{"compound": "rhombohedral Al₃As₆PSb₄", "space_group": "R3m", "method": "PBEsol", "computed band-gap energy [eV]": 0.00}
{"compound": "orthorhombic Nb₃Ta₂W₃", "space_group": "Immm", "method": "PBEsol", "remark": "without LO-TO splitting", "highest phonon wavenumber at q = 0 (without LO–TO splitting) [cm⁻¹]": 240}